DFT results

1. Li2YSbSe4 in P2/m: r2SCAN meta-GGA hole mass (harmonic mean over directions) 0.300 m_e, highest zone-centre vibration of the computed cell 256.1 cm⁻¹
2. LiRbTe in F-43m: r2SCAN meta-GGA (remark: doubtful) hole mass (harmonic mean over directions) 6.445 m_e
3. CuAgCdGeS₃Se in P1: r2SCAN meta-GGA hole mass (harmonic mean over directions) 0.313 m_e, highest zone-centre vibration of the computed cell 361.1 cm⁻¹, energy of mixing from Ag2CdGeS3Se and Cu2CdGeS3Se in the Cm structure 1.444 meV/atom
4. Na₂TeSOF₄ in Cm: OFR2 hole mass (harmonic mean over directions) 3.024 m_e
5. MgLaNS in P4/mmm: WC (remark: doubtful: the gap is so narrow that the bands may be inverted) hole mass (harmonic mean over directions) 0.514 m_e
6. NaLiCdO₂ in C2/m: EV93 (remark: doubtful) hole mass (harmonic mean over directions) 0.987 m_e
7. Fr₂Rb₂Cu₃AgTe₄ in Cm: r2SCAN+rVV10 hole mass (harmonic mean over directions) 0.207 m_e, energy of mixing from FrRbAg2Te2 and FrRbCu2Te2 in the P-3m1 structure 10.69 meV/atom
8. Zr₄Rh₄As₃P in P-43m: r2SCAN meta-GGA hole mass (harmonic mean over directions) 0.338 m_e, highest zone-centre vibration of the computed cell 277.2 cm⁻¹, energy of mixing from ZrRhAs and ZrRhP in the F-43m structure 3.220 meV/atom
9. Al₄P₂AsSb in Amm2: DFT-LDA hole mass (harmonic mean over directions) 0.262 m_e
10. LiScIrSb in F-43m: DFT (PBEsol) hole mass (harmonic mean over directions) 0.333 m_e, shear modulus (Hill average) 68.52 GPa, Young's modulus (Hill average) 175.3 GPa, elastic constant C11 187.1 GPa, elastic constant C12 104.6 GPa
11. GaAlSb₂ in Pmm2: r2SCAN meta-GGA hole mass (harmonic mean over directions) 0.131 m_e, shear modulus (Hill average) 33.48 GPa, Young's modulus (Hill average) 83.46 GPa, Poisson's ratio (Hill average) 0.246, Vickers hardness (empirical estimate) 5.056 GPa [expt.: Al0.5Ga0.5Sb (alloy, F-43m): Knoop hardness = 335 kgf/mm² (polycrystal)]
12. BaCaO2 in P63/mmc: r2SCAN meta-GGA hole mass (harmonic mean over directions) 0.886 m_e
13. Mg₂GeZnO₄ in Pmm2: rVV10 hole mass (harmonic mean over directions) 0.810 m_e
14. Mg₂Cd₂Se₂TeS in P1: TASK hole mass (harmonic mean over directions) 0.555 m_e
15. BeZnTeS in Pm: DFT-LDA (remark: doubtful) hole mass (harmonic mean over directions) 0.481 m_e
16. YGaO₂S in P4mm: DFT (PBEsol) hole mass (harmonic mean over directions) 0.702 m_e, shear modulus (Hill average) 56.37 GPa, Young's modulus (Hill average) 145.3 GPa, elastic constant C11 205.7 GPa, elastic constant C12 108.7 GPa
17. In₂GaAl₂Sb₅ in I-4m2: DFT-LDA hole mass (harmonic mean over directions) 0.073 m_e
18. Mg₂ZrO₄ in C2/m: r2SCAN+D3(BJ)-ATM hole mass (harmonic mean over directions) 0.995 m_e
19. CsRb₃Tl₂In₂Te₄ in Pm: HSE06 hybrid DFT hole mass (harmonic mean over directions) 0.817 m_e, energy of mixing from Cs2TlInTe2 and Rb2TlInTe2 in the Pm structure 1.187 meV/atom
20. NaAgN₂O₆ in R-3: PBEsol+D3(BJ) (remark: doubtful) hole mass (harmonic mean over directions) 4.308 m_e
21. AlY₂LuO₆ in P3m1: r2SCAN meta-GGA hole mass (harmonic mean over directions) 1.059 m_e
22. MgZn2S2Se in Imm2: r2SCAN meta-GGA hole mass (harmonic mean over directions) 0.510 m_e
23. SnGeSi4 in P3m1: r2SCAN meta-GGA hole mass (harmonic mean over directions) 0.172 m_e
24. K2Au2Se3S in Amm2: DFT (PBEsol) hole mass (harmonic mean over directions) 1.620 m_e, shear modulus (Hill average) 11.54 GPa, Young's modulus (Hill average) 29.89 GPa, Poisson's ratio (Hill average) 0.295, longitudinal speed of sound in a polycrystal 2.608 km/s